First-principles data

Calculations on Hf2ZrSSe5 (Cm, no. 8) (-2% equibiaxial strain in (001)) with rVV10 yield a lowest ω_opt(Γ) (< 0 if imaginary) of 53.07 cm-1.

With EAM (force field), we obtain for MgPd3Ni2 (P-3m1) a compression modulus of 128 GPa.

Calculations on Mg2Pd3Sb (P-3m1) (-2.4% biaxial strain in the (0001) plane) with PBEsol (remark: without LO-TO splitting) yield an ω_max(Γ) of 285 cm-1.

Calculations on Cd6Te5Se (Cm) (+2.25% biaxial strain in the (010) plane) with PBEsol (remark: without LO-TO splitting) yield an ω_max(Γ) of 165 cm-1.